{"formula": "AlGa₂Ge₃As₃O₁₈", "sg": "No. 149", "xc": "DFT (r2SCAN)", "bulk modulus K [GPa]": 223}
{"formula": "calcium magnesium telluride Ca₄MgTe₅", "sg": "No. 166", "case": "(101̄4) facet", "xc": "r²SCAN+rVV10", "surface formation energy [J m-2]": 0.66}